crystal & symmetry & method & remark & alloy formation enthalpy from the Fm-3m parent compounds HfN and HfC [meV/atom] \\
\hline
CHf2N & P4/mmm & DFT (r2SCAN) & doubtful: it includes the strain energy of another functional's geometry & -74.74 \\